DFT results

r2SCAN meta-GGA predicts that CuAl₂ (θ phase) (211) twin boundary with W on Cu sites (one solute atom per 0.74 nm²) (remark: not checked against measurements) has an energy of the solute at its most stable segregation site minus that on a substitutional site in bulk CuAl₂ of -0.73 eV.
RPBE predicts that P substituting for Cu at the coincidence interface of Al-terminated θ-CuAl₂(001) with N-terminated WC-type TaN(0001) (one solute atom per 1.08 nm², matched at 3:15 surface cells, rotated by 15°, TaN strained by 0.1% and -3.7%) (remark: not checked against measurements; an idealized interface, with no sites tried inside the TaN) has an energy of the solute at its most stable segregation site minus that on a substitutional site in bulk CuAl₂ of -0.84 eV.